{"formula": "amorphous InGaZnO4 (cooled at 270 K/ps)", "case": "O atom (bonded to 1 In and 3 Zn; to 1 In, 1 Ga and 2 Zn without the defect; 2.66 Å from the defect) at interstitial H (charge -1; as H on metal; nearest metals Ga at 1.6 Å, Zn at 2.5 Å, Zn at 2.8 Å, Ga at 3.1 Å and Ga at 3.2 Å)", "xc": "LAK on r²SCAN geometries", "remark": "such values missed their lab check; a learned potential made the glass; usually not the lowest form at this charge", "nuclear quadrupole coupling constant C_Q of ¹⁷O [MHz]": 1.60}